orthorhombic AuAg3Pd4Pt (Imm2, no. 44) by PET-OMAD-S (machine-learned potential) -> energy of mixing from PtPd4Ag4 and PtPd4Au4 in the I4/mmm structure -4.162 meV/atom